{"compound": "LiZrNbCu", "space_group": "No. 25", "method": "MACE-MPA-0 (machine-learned potential)", "bulk modulus [GPa]": 87}